First-principles data

r²SCAN+rVV10 gives Ba2AlBiAs (barium aluminum bismuth arsenide) (P21/m) a D(E_F) of 0.39 per eV per atom.
r2SCAN meta-GGA predicts that Mg3Al (P63/mmc) has a D(E_F) of 0.47 per eV per atom.
r2SCAN meta-GGA gives Zr2NiAl3 intermetallic (P63/mmc) a D(E_F) of 0.60 per eV per atom.
r²SCAN+rVV10 predicts that EuAgBi intermetallic (P63/mmc) has a D(E_F) of 0.16 per eV per atom.
r2SCAN meta-GGA gives MgMoPt2 (P4/mmm) a D(E_F) of 0.51 per eV per atom.
r2SCAN meta-GGA gives Ta4NbRu3 intermetallic (P4/mmm) a D(E_F) of 0.52 per eV per atom.
r²SCAN+rVV10 predicts that CaY3Bi4 intermetallic (P2/c) has a D(E_F) of 0.31 per eV per atom.
r2SCAN meta-GGA gives Cu7P (Fm-3m) a D(E_F) of 0.26 per eV per atom.